First-principles data

Calculations on the NV center (N_C–Vac_C) in cubic diamond (carbon) (charge -2, spin 1/2, about Cs symmetry, nucleus: C with 3 C at 1.48 to 1.51 Å, with the most spin, mean of 2 alike) with HSE06 yield a ¹³C hyperfine A-tensor eigenvalue closest to zero of 185 MHz, an intermediate-magnitude principal value of the ¹³C hyperfine tensor of 185 MHz, a ¹³C hyperfine principal value Azz (largest in magnitude) of 310 MHz and a core polarisation term of the ¹³C isotropic HFCC of -45.9 MHz.

With HSE06, we obtain for the boron–boron complex (B_C–B_C) in 4H-silicon carbide (P6₃mc, no. 186) (4H polytype, charge -1, spin 1/2, on the quasi-cubic site of C and the quasi-cubic site of C, about Cs symmetry, nucleus: C with 4 Si at 1.88 to 1.91 Å, 3.1 Å from the atom with the most spin, mean of 2 alike) a ¹³C hyperfine A-tensor eigenvalue closest to zero of 12.6 MHz, an intermediate-magnitude principal value of the ¹³C hyperfine tensor of 12.7 MHz, a ¹³C hyperfine principal value Azz (largest in magnitude) of 27.1 MHz and a core polarisation term of the ¹³C isotropic HFCC of -5.02 MHz.